Simulation summary

1. AlBiS2 (#12), substitutional Pb impurity at the Al site, 1 in 8: hybrid DFT (HSE06) (remark: doubtful) substitution energy 3.8 eV
2. Sr3SiCl2 (#12), substitutional Te impurity at the Cl site, 1 in 10: hybrid DFT (HSE06) substitution energy 0.7 eV
3. ScRh6P4 (#174), substitutional Ru impurity at the Rh site (11-fold site), 1 in 18: hybrid DFT (HSE06) substitution energy 0.2 eV
4. ZrNbAlC (#164), substitutional Ge impurity at the Al site, 1 in 8: DFT (r2SCAN) substitution energy -0.4 eV
5. CuCoNiO4 (#74), substitutional Cl impurity at the O site (next to 1 Co, 1 Cu and 2 Ni), 1 in 16: DFT (LDA) (remark: doubtful: it includes the strain energy of another functional's geometry) substitution energy 2.6 eV
6. V4CrMn3 (#123), substitutional W impurity at the Cr site, 1 in 4: DFT (r2SCAN) substitution energy 0.3 eV
7. Y3ZnN (#62), substitutional Ga impurity at the Zn site, 1 in 8: DFT (r2SCAN) substitution energy -0.7 eV
8. La8GeSe7 (#139), substitutional P impurity at the Se site (site 2 of 2), 1 in 14: BEEF-vdW (remark: doubtful: it includes the strain energy of another functional's geometry) substitution energy 0.5 eV
9. In2Ga4AlSb7 (#44), substitutional Te impurity at the Sb site (next to 1 Ga and 3 In), 1 in 14: hybrid DFT (HSE06) (remark: doubtful) substitution energy 0.4 eV
10. LiNbO3 (#6), substitutional P impurity at the O site (2-fold site), 1 in 18: hybrid DFT (HSE06) (remark: doubtful: it includes the strain energy of another functional's geometry) substitution energy 6.1 eV
11. Ti3Pt2Zn (Pmma), V substituting for Ti (next to 4 Pt, 4 Ti and 4 Zn), 1 in 12: DFT (PBEsol) substitution energy 0.6 eV
12. SrAg2Al2 (#67), substitutional Sn impurity at the Al site (4-fold site), 1 in 12: optB88-vdW (remark: doubtful: it includes the strain energy of another functional's geometry) substitution energy 0.1 eV
13. TiSnSe4 (P-3m1), Sb substituting for Ti, 1 in 6: r2SCAN+D3(BJ) substitution energy 3.2 eV
14. TaWMo4Al2 (#166), substitutional Hf impurity at the Ta site, 1 in 4: DFT (r2SCAN) substitution energy 0.5 eV
15. CaAg3Ga2 (#191), substitutional Al impurity at the Ga site, 1 in 12: hybrid DFT (HSE06) substitution energy 0.0 eV
16. Sc9ZrAl2 (#123), substitutional Ge impurity at the Al site, 1 in 4: r2SCAN+D3(BJ)-ATM+SOC substitution energy -0.6 eV